Calculated properties

With ωB97M-V/SMD//B3LYP-D4, we obtain for the second intermediate in In–As bond cleavage of In(OH)2(H2O)-AsH2 (InAs cluster model) by HF in water (no further explicit waters, etchant at 1 mol/L, a path on which the metal first binds the new group; at this point: with the bond whole and a new group other than water on the metal) a In-As Wiberg bond order (bond to the leaving group) of 0.57, an intrinsic atomic orbital charge on the central In of 1.49 e, an intrinsic atomic orbital charge on the leaving As of 0.32 e and a In-F Wiberg bond order (new bond) of 0.40. With ωB97M-V/SMD//B3LYP-D4, we obtain for TS3 of In-As bond oxidation by aqueous H2O2 in the In(OH)2(H2O)-AsH2 model cluster of InAs (no further explicit waters, etchant at 1 mol/L, multistep oxidation; at this point: In-O forms) a In-As Wiberg bond order (bond to the leaving group) of 0.54, an intrinsic atomic orbital charge on the central In of 1.45 e, an intrinsic atomic orbital charge on the leaving As of 0.77 e and a In-O Wiberg bond order (forming bond) of 0.09.